At the HSE06+SOC level, YCaPTe (R3m) (constrained to the CaLaPTe lattice) shows a calculated E_g of 1.1 eV.